{"formula": "HfZrTi2As2", "sg": "I4mm", "case": "(100) surface, 3.7 Å film", "xc": "GGA-PBEsol", "surface energy σ [J/m^2]": 2.09}
{"formula": "CaBa8", "sg": "I4/mmm", "case": "(100) facet, 19.1 Å thin film", "xc": "GGA-PBEsol", "surface energy σ [J/m^2]": 0.44}
{"formula": "La3GaO", "sg": "P4/mmm", "case": "(110) surface, 5.3 Å film", "xc": "MACE-MPA-0 (machine-learned potential)", "surface energy σ [J/m^2]": 0.62}
{"formula": "Cu7Co", "sg": "P2_1/m", "case": "(010) facet, 5.0 Å thin film", "xc": "GGA-PBEsol", "surface energy σ [J/m^2]": 2.04}